Simulation summary

Al2O3/Al0.25Ga0.75N(0001) stack, N vacancy with added F (charge +2; 1.4 Å into the Al0.25Ga0.75N from the interface at the Ga face (0001) of Al0.25Ga0.75N; nearest its centre are F at 0.0 Å, Al at 1.9 Å and Ga at 2.3 Å) in a stack by PBEsol on HSE06 geometries (remark: atoms' shifts narrowly missed their lab check; one small model of the interface; the glass has partly ordered) → initial-state N 1s binding-energy shift caused by the defect (mean over 2 atoms 3.0 Å from the defect's centre) 0.77 eV, initial-state N 1s binding-energy shift caused by the defect (one atom 3.1 Å from the defect's centre) 1.03 eV, initial-state N 1s binding-energy shift caused by the defect (mean over 2 atoms 3.2 Å from the defect's centre) 1.01 eV, initial-state N 1s binding-energy shift caused by the defect (one atom 3.3 Å from the defect's centre, the lower in value of 2 sorts there) 0.98 eV, initial-state N 1s binding-energy shift caused by the defect (one atom 3.3 Å from the defect's centre, the higher in value of 2 sorts there) 1.05 eV, initial-state O 1s binding-energy shift caused by the defect (one atom 3.3 Å from the defect's centre) 0.94 eV
Al0.25Ga0.75N/GaN(0001) with the Al0.25Ga0.75N coherently strained to the substrate, N vacancy (charge -1; 6.2 Å into the GaN from the interface at the N face (000-1) of GaN; nearest its centre are Ga at 1.8 Å, Ga at 1.8 Å and Ga at 1.8 Å) in a stack by PBEsol on HSE06 geometries (remark: atoms' shifts narrowly missed their lab check; one small model of the interface; the alloy is an ordered stand-in) → initial-state N 1s binding-energy shift caused by the defect (one atom 3.4 Å from the defect's centre) -0.60 eV
SiO2 on polar-face GaN, N vacancy with added O (charge -1; 1.4 Å into the GaN from the interface at the Ga face (0001) of GaN; nearest its centre are O at 0.0 Å, Ga at 1.9 Å and Ga at 1.9 Å) in a stack by PBEsol on HSE06 geometries (remark: atoms' shifts narrowly missed their lab check; one small model of the interface) → initial-state N 1s binding-energy shift caused by the defect (one atom 3.2 Å from the defect's centre, the lower in value of 2 sorts there) -0.42 eV, initial-state N 1s binding-energy shift caused by the defect (one atom 3.2 Å from the defect's centre, the higher in value of 2 sorts there) -0.20 eV, initial-state O 1s binding-energy shift caused by the defect (one atom 3.3 Å from the defect's centre) -0.29 eV, initial-state N 1s binding-energy shift caused by the defect (one atom 3.3 Å from the defect's centre) -0.32 eV, initial-state Ga 2p binding-energy shift caused by the defect (one atom 3.4 Å from the defect's centre) -0.26 eV, initial-state N 1s binding-energy shift caused by the defect (one atom 3.4 Å from the defect's centre) -0.74 eV